Computed values

[r2SCAN ΔSCF] amorphous InGaZnO4 (cooled at 3 K/ps), Ga atom (neighbours O at 1.84, 1.85, 1.88 and 1.89 Å; nearest metal Zn at 2.98 Å; 3.36 Å from the defect) at interstitial H (charge +1; as a hydroxyl; nearest metals Zn at 2.3 Å, In at 2.7 Å, In at 2.7 Å, In at 2.8 Å and Zn at 3.0 Å) (remark: not checked against measurements; a learned potential made the glass; without the cell's charged background, about 0.2 eV higher per unit of positive charge): Ga 2p binding energy relative to the average for gallium in the defect-free film = -0.04 eV